DFT results

[PBEsol] Fe1 La2 Mg1 S6 (R-3, #148): second-order elastic constant C13 = 49.96 GPa, second-order elastic constant C33 = 96.35 GPa, second-order elastic constant C44 = 20.27 GPa, highest spin magnetic moment among all atomic sites = 1.529 μB, Poisson's ratio from the Hill-averaged bulk and shear moduli = 0.368, longitudinal wave speed c_L in a polycrystal = 4.732 km/s
[HSE06] Ga2 Pd1 V1 (P4/mmm, #123): second-order elastic constant C13 = 141.3 GPa, second-order elastic constant C33 = 208.1 GPa, second-order elastic constant C44 = 79.18 GPa, Poisson's ratio from the Hill-averaged bulk and shear moduli = 0.335, longitudinal wave speed c_L in a polycrystal = 5.316 km/s, polycrystalline transverse sound velocity = 2.648 km/s
[PBEsol] Hg1 K1 Li1 S2 (I-4m2, #119): second-order elastic constant C13 = 13.76 GPa, second-order elastic constant C33 = 46.41 GPa, second-order elastic constant C44 = 3.96 GPa, Poisson's ratio from the Hill-averaged bulk and shear moduli = 0.331
[PBEsol] CoMoN2 (P63/mmc): second-order elastic constant C13 = 174.6 GPa, second-order elastic constant C33 = 444.2 GPa, second-order elastic constant C44 = 72.88 GPa, highest spin magnetic moment among all atomic sites = 2.341 μB, Poisson's ratio from the Hill-averaged bulk and shear moduli = 0.325, longitudinal wave speed c_L in a polycrystal = 7.361 km/s
[LDA] Ti2WAl (P4/mmm): second-order elastic constant C13 = 114.2 GPa, second-order elastic constant C33 = 228.0 GPa, second-order elastic constant C44 = 83.76 GPa, Poisson's ratio from the Hill-averaged bulk and shear moduli = 0.293, longitudinal wave speed c_L in a polycrystal = 5.661 km/s, polycrystalline transverse sound velocity = 3.064 km/s
[PBEsol] Sc1 Y1 Zr1 (P3m1, #156): second-order elastic constant C13 = 28.89 GPa, second-order elastic constant C33 = 113.2 GPa, second-order elastic constant C44 = 24.53 GPa, direction-averaged Drude plasma frequency = 3.297 eV, unscreened plasma energy in the basal plane = 3.688 eV, Drude plasma frequency for light polarized along c = 2.325 eV
[PBEsol] NaInTe2 (I-42d): second-order elastic constant C13 = 19.03 GPa, second-order elastic constant C33 = 17.30 GPa, second-order elastic constant C44 = 8.66 GPa, Poisson's ratio from the Hill-averaged bulk and shear moduli = 0.382, longitudinal wave speed c_L in a polycrystal = 2.468 km/s, polycrystalline transverse sound velocity = 1.079 km/s
[PBEsol] Al1 Fe3 Ga2 (P4/mmm, #123): second-order elastic constant C13 = 158.9 GPa, second-order elastic constant C33 = 269.9 GPa, second-order elastic constant C44 = 143.9 GPa, highest spin magnetic moment among all atomic sites = 0.906 μB, Poisson's ratio from the Hill-averaged bulk and shear moduli = 0.284, longitudinal wave speed c_L in a polycrystal = 6.379 km/s